Q: What does one-shot HSE06 on r2SCAN+rVV10 orbitals and geometries give for an isolated slab with 4 metal-atom layers built from bulk ferroelectric Pca21 Hf0.5Zr0.5O2 in the (101) orientation (P ∥ c, alternating Hf/Zr planes, 1 × (OH⁻ on the P+ face, H⁺ on the P− face) adsorbed per 37 Å²) (remark: this method missed its lab check; sensitive to the arrangement of H; the k-mesh can miss a band edge)?
A: The IE from the bulk valence band edge (P⁺ face) is 6.94 eV and the ionisation potential from the bulk valence band maximum at the negatively polarised face is 7.15 eV.

Task: estimate the one-shot HSE06 on r2SCAN+rVV10 orbitals and geometries result for a free-standing (010) film of 6 cation layers cut from polar orthorhombic (Pca21) HfO2 (polar axis c, 2×1 cell, bare) (remark: this method missed its lab check; the k-mesh can miss a band edge).
Answer: bulk-based ionization potential (IP) of the surface with higher E_vac 9.34 eV and IE from the bulk valence band edge (lower-E_vac face) 9.31 eV

Q: What does r2SCAN+rVV10 give for a T-phase (P42/nmc) ZrO2 (101) film with 2 layers of metal ions and vacuum on both sides (Miller indices referred to a 3.6 × 3.6 × 5.2 Å cell, clean surface) (remark: not checked against measurements; the k-mesh can miss a band edge)?
A: The mean IE of the two faces is 7.15 eV, the EA (average of both surfaces) is 2.80 eV and the calculated E_gap (counting any surface states) is 4.3 eV.